Compound & Space group & System & Theory & θD from elastic constants [K] \\
\hline
orthorhombic Ni2Co2PtHf & No. 44 & (1+1) SL & SevenNet-0 (machine-learned potential) & 305.9 \\